Simulation summary

Calculations on a freestanding sheet of TiSn2S4Se2 (Cm) (number of layers: 1) with DFT (LDA) (remark: doubtful) yield an electron affinity of 6.0 eV. Calculations on the (11-20) surface of Al3P2As (P3m1) (film 9.9 angstroms in thickness) with DFT-PBE yield an electron affinity of 4.6 eV. Calculations on the (100) surface of KLi2PS4 (I-42m) (film 16.3 angstroms in thickness) with HSE06@PBE yield an electron affinity of 3.1 eV. With DFT (LDA), we obtain for the (0001) surface of α-Bi (film 3.9 angstroms in thickness) an electron affinity of 4.4 eV. With DFT-PBE, we obtain for the (010) surface of Al3GaP4 (Cm) (film 9.6 angstroms in thickness) an electron affinity of 4.0 eV. Experiment gives ZrO2 (phase not stated) an electron affinity of 2.4 eV. With DFT-PBEsol, we obtain for the (100) surface of polar orthorhombic ZrO2 (film 7.9 angstroms in thickness) an electron affinity of 3.8 eV. With PBE0@PBE, we obtain for the (110) surface of zinc-blende SnC (hydrogen-terminated film, 3.6 Å thick) an electron affinity of 1.3 eV. With DFT-PBEsol, we obtain for the (100) surface of GaAl2N3 (Cmc2_1) (film 14.1 angstroms in thickness) an electron affinity of 3.2 eV.